DFT results

Formula; Symmetry; Theory; Remark; Energy of mixing ΔE_mix (reference states: VNi2Si3 and VPt2Si3, both in space group P-4m2) [meV atom⁻¹]
V2Ni3PtSi6; Fmm2; optPBE-vdW; doubtful: it includes the strain energy of another functional's geometry; 7.957